Computed values

At the HSE06 on r2SCAN+rVV10 geometries level, a slab model of the orthorhombic Pca21 HfO2 (110) surface (free-standing, 8 cation layers) (c as the polar axis, biaxial strain of -3%, no adsorbates) (remark: not checked against measurements) shows an energy of the equally strained crystal that it was cut from relative to the bulk monoclinic (P21/c) phase without strain of 171.5 meV per cation.
At the ωB97M-V//r2SCAN+rVV10 level, the reaction Hf(C2H5)2* + F* + C2H6(g) → Hf(C2H5)3* + HF(g) at a top Hf atom (originally bonded to already come out onto the surface, 6.3 Å from its site, and has 6 F) on fluorinated monoclinic HfO2(-111), with 18.3 F per nm² (in a rebuilt form of the surface, 1.31 nm² cell) (remark: not checked against measurements; the surface has many rebuilt forms, and lower ones may exist; the surface is metastable, as it has a lower form) shows a reaction energy of the ligand's uptake of 2.55 eV.
At the optB88-vdW//rev-vdW-DF2 level, scission of surface-bound Mo(PF3)3 into surface-bound Mo(PF3)2 and PF3 on Mo(110) (remark: the same calculation in rev-vdW-DF2 missed its lab check; the saddle is mainly another motion than the bond's breaking) shows an activation barrier from the adsorbed reactant of 0.33 eV.
At the PBEsol on rescaled r2SCAN geometries level, N trapped at a vacancy in W in Im-3m (N next to 5 W, including the vacancy's formation, N taken from NH3 with release of H2) (remark: not checked against measurements) shows a solution energy (without zero-point energy) of 3.22 eV and a solution energy (with zero-point energy from r2SCAN) of 2.81 eV.
At the HSE06 level, the Mn_Zn defect in wurtzite zinc oxide (charge +2, spin 3/2, about Cs symmetry, nucleus: Zn with 4 O at 1.93 to 2.13 Å, 3.32 Å from the atom with the most spin, mean of 2 alike) (remark: the isotropic part lacks core polarization) shows a principal ⁶⁷Zn hyperfine value (smallest in size) of 1.91 MHz, a principal ⁶⁷Zn hyperfine value (middle in size) of 2.00 MHz and a principal ⁶⁷Zn hyperfine value (largest in size) of 2.55 MHz.
According to r2SCAN+rVV10, Y-doped rutile TiO2 with 2 Y replacing Ti and 1 O vacancy per 8 formula units ((110) film with in-plane lattice fixed to IrO2, most favorable arrangement found, space group Cm, No. 8, a ≤ b in the ideal rutile frame) (remark: not checked against measurements; the rutile cell is partly reconstructed; for one orientation of the dopants) has a lattice constant a of 4.529 Å, a lattice constant b of 4.820 Å, a lattice constant c of 3.167 Å, a volume per formula unit of 34.00 Å³ and a largest deviation of a cell angle from 90° of 10.4 degrees.
According to r2SCAN on r2SCAN+rVV10 geometries, a surface Si atom (bonded to 3 Si, and to Cl of the adsorbate; 0.3 Å below the adsorbate-free surface's top heavy atom) beside reacted SiHCl3 (split into Cl2HSi (on Si) and Cl (on Si)) on clean (100) surface of silicon with p(2×2) ordering of buckled dimers (adsorbate coverage of 0.85 per nm²) (remark: other products may be lower) has a Bader charge of Si (ground state) of 0.56 e and a Bader charge of Si (with the core hole, counting its charge) of -0.51 e.
At the r2SCAN-D4/SMD//B3LYP-D4 with 12 explicit outer waters level, the aqueous equilibrium [La(H2O)9]³⁺ + C2H4O7P2⁴⁻ ⇌ [La(C2H4O7P2)(H2O)5]⁻ + 4 H2O (ligand, in any protonation state: 1-hydroxyethane-1,1-diphosphonate) (remark: the same calculation in ωB97M-V/SMD missed its lab check; the method's mean absolute error on like measurements is 1.9 log units) shows a log10 of the binding constant at 25 °C of 13.6.
At the r2SCAN level, the Ag_In defect in indium gallium zinc oxide in #160 shows a distance from the Ag atom to its nearest neighbour, O (charge -1) of 2.20 Å, a displacement of the Ag atom from the lattice site (charge -1) of 0.03 Å, a distance from the Ag atom to its nearest neighbour, O (charge -2) of 2.39 Å and a displacement of the Ag atom from the lattice site (charge -2) of 0.18 Å.
According to HSE06, a dangling bond on an In atom bonded to two As and one O, close to the interface of In-terminated InAs(001) with HfO2 (0.3 Å into the InAs from interface 1, the upper cation-terminated (001) face of InAs against HfO2, total charge +1, reaction: In-H + H on an anion → bare In + H2) (remark: one path at one site in one model; an end point may not be fully relaxed; not checked against measurements) has a forward barrier of 0.83 eV.
At the r2SCAN-D4//ωB97X-D3(BJ) level, the gas-phase ion-pair formation e⁻ + MgCl(OSiMe3) → Mg(OSiMe3)⁺ (rearranged) + Cl⁻ + e⁻ (remark: not checked against measurements) shows a thermochemical threshold energy at 0 K of 8.19 eV.
Measurements on GaAs (F-43m) find a defect level above the valence band of 0.17 eV (for Sn, acceptor, As site). At the HSE06 level, the Sn_As defect in cubic gallium arsenide (charge-state-specific ground-state geometry) shows a transition level above valence band (0/-1) of 0.21 eV, a pressure coefficient of the transition level's height above the valence band (0/-1) of -1 meV/GPa and a pressure coefficient of the transition level's depth below the conduction band (0/-1) of 118 meV/GPa.
According to rev-vdW-DF2, an ordered monolayer of the aminosilane C16H21NSi (O-H* + R-SiMe2(NMe2) → O-SiMe2R* + HNMe2, R = biphenyl-4-yl) on α-cristobalite SiO2(101) with 4.9 single silanols per nm² (2.45 molecules per nm², 2 per cell) (remark: not checked against measurements) has a reaction energy per molecule (from the uncoated surface and the gas, negative if favourable) of -1.29 eV and a reaction energy per area (from the uncoated surface and the gas, negative if favourable) of -3.2 eV/nm².
According to HSE06 ΔSCF on r2SCAN+rVV10 geometries, a C atom (bonded to 3 H and O; one of 4 alike) of intact adsorbed Hf(OMe)4 on Si3N4 (amorphous, 4.3 NH2 + 4.3 NH per nm²) (adsorbate coverage of 0.86 per nm²) (remark: its lab check passed, but had no case like this; one small patch, and a learned potential made the glass; the surface is metastable, as it has a lower form) has a core-level C 1s binding energy (from the vacuum level of the adsorbate-free surface, calibrated to one measured line) of 290.57 eV.
According to LAK + Boltzmann transport with a constant mean free path, Zr3Au2Al in #227 (r2SCAN-optimized geometry) (remark: not checked against measurements) has a transverse orbital magnetoresistance Δρ/ρ (averaged over three axes, with field times mean free path at 100 T nm) of 6.9 %, a transverse orbital magnetoresistance Δρ/ρ (averaged over three axes, with field times mean free path at 1000 T nm) of 120 %, a longitudinal orbital magnetoresistance Δρ/ρ (averaged over three axes, with field times mean free path at 100 T nm) of 4.2 % and a longitudinal orbital magnetoresistance Δρ/ρ (averaged over three axes, with field times mean free path at 1000 T nm) of 49 %.
According to r2SCAN, a single interstitial K atom in a-MgSiO3 (ε_F = E_g/2, referenced to the VBM) (remark: not checked against measurements; a learned potential made the glass) has a most stable charge state of 1 e.
According to scalar-relativistic LDA, the H–Sn pair (neutral atoms, isolated) (pair energy minus the sum of the isolated-atom energies, lowest state found) (remark: not checked against measurements) has an interaction energy (0.6 Å apart) of 66.88 eV, an interaction energy (0.7 Å apart) of 40.60 eV, an interaction energy (0.8 Å apart) of 24.96 eV, an interaction energy (0.9 Å apart) of 14.96 eV, an interaction energy (1 Å apart) of 8.416 eV and an interaction energy (1.1 Å apart) of 4.097 eV.
At the CCSD(T)//ωB97X-D3(BJ) level, the reaction NbOF(g) + e⁻ → NbF⁻(g) + O(g) (remark: not checked against measurements; some of this molecule's thresholds have a large triples correction; a ground state's spin is unsure) shows a thermochemical threshold energy at 0 K of 6.57 eV.
According to rev-vdW-DF2, the reaction CH2CN* → CH2* + CN* on Al/Co-terminated CoAl(110) (remark: not checked against measurements) has a reaction energy (each species adsorbed separately) of 0.05 eV.
According to scalar-relativistic r2SCAN, the Co–Ba pair (neutral atoms, isolated) (spin treatment: unrestricted, state: lowest found) has a net number of unpaired spins (1.4 Å apart) of 1, a net number of unpaired spins (1.5 Å apart) of 1, a net number of unpaired spins (1.6 Å apart) of 1, a net number of unpaired spins (1.8 Å apart) of 1 and a net number of unpaired spins (2 Å apart) of 1.
At the B2GP-PLYP-D3(BJ)//ωB97X-D3(BJ) level, the gas-phase dissociation SiCl2(NCO) → SiCl2 + NCO (remark: not checked against measurements) shows a bond dissociation energy at 0 K of 3.31 eV.
At the r2SCAN+rVV10 level, Hf-doped rocksalt Al0.75Sc0.25N with Hf on 18.8% of cation sites and charge-compensating cation vacancies on 6.25% (cell and ions relaxed to zero stress, single Al24Sc12Hf9N48 SQS cell) shows an effective coordination number of Sc of 5.7, a mean bond length of Sc of 2.182 Å, an effective coordination number of Al of 5.6, a mean bond length of Al of 2.068 Å, an effective coordination number of Hf of 5.7 and a mean bond length of Hf of 2.159 Å.
At the HSE06 on r2SCAN geometries level, an O atom (bonded to 1 Ga and 3 Zn at 1.90 to 2.04 Å) in amorphous indium gallium zinc oxide with an atomic ratio of In:Ga:Zn = 1:3:6 (pristine, quenched model 3) (remark: such values missed their lab check; a learned potential made the glass) shows a quadrupole coupling C_Q of ¹⁷O of -2.33 MHz.
At the HSE06-D3(BJ)//r2SCAN+rVV10 level, the reaction O-[C4H12NSi]* + MoOCl4 → O-MoOCl3* + [C4H12NSi]Cl at a full inhibitor layer of bis(dimethylamino)dimethylsilane (bound by SiMe2(NMe2)2 + H* → SiC4H12N* + C2H7N; 1.8 per nm²), less one molecule per cell, on amorphous Al2O3 with 7.2 OH/nm² (cell footprint 1.11 nm²) (remark: not checked against measurements; an unconfirmed saddle; one patch of a glass that a learned potential made; other bonds change too; the slab has a lower form) shows a transition-state energy (relative to the separated reactants) of -0.74 eV and an activation barrier (from the adsorbed state) of 0.58 eV.